Calculated properties

HSE06 run on triclinic Hg2ZnCd3Se6 (P1) finished: avg. distance from Cd to its 4 NNs = 2.654 Å
r²SCAN run on CdHg3SSeTe2 (Cm) finished: avg. distance from Cd to its 4 NNs = 2.723 Å, avg. distance from Hg to its 4 NNs = 2.740 Å
r²SCAN run on SrZnInCdGa (C2) finished: avg. distance from Cd to its 4 NNs = 2.813 Å